Task: estimate the HSE06 result for a (100) film of Ba2MgAsSb (about 10 Å thick (on the ordered crystal's own axes)).
Answer: VBM depth below vacuum 3.8 eV

Q: What does HISS give for a slab model of the (110) surface of CsS3Sn (about 7 Å thick, with selenium in place of the outermost sulfur)?
A: The VBM depth below vacuum is 6.1 eV.

Task: estimate the LDA result for a (110) slab of Ba4Br5Sb (C2/m) (4.7 Å thick).
Answer: VBM depth below vacuum 4.2 eV

Q: What does HSEsol give for a (100) slab of ordered In0.4Al0.6P (C2) (4.4 Å thick)?
A: The VBM depth below vacuum is 5.2 eV.

Q: What does HSE06 give for a (11-20) slab of F6HgLiRb (P312) (5.4 Å thick)?
A: The VBM depth below vacuum is 8.8 eV.

Task: estimate the HSE06 result for the (100) surface of Tl2ZnSiTe4 (I-42m) (16.7 Å film).
Answer: VBM depth below vacuum 5.8 eV

Q: What does r2SCAN+D3(BJ) give for a 2D sheet of ordered In0.5Ga0.5S (P6_3mc) (2-layer stack) (remark: doubtful)?
A: The VBM depth below vacuum is 6.6 eV.

Q: What does r2SCAN give for a 2D sheet of Mo2Se3Te3W (remark: doubtful)?
A: The VBM depth below vacuum is 5.0 eV.